Calculated properties

Formula & Space group & Theory & avg. distance from Ca to its 16 NNs [Å] & avg. distance from Sr to its 16 NNs [Å] \\
\hline
ordered Sr$_{0.5}$Ca$_{1.5}$AuZn$_3$ & Pm & DFT (r2SCAN) & 3.372 & 3.417 \\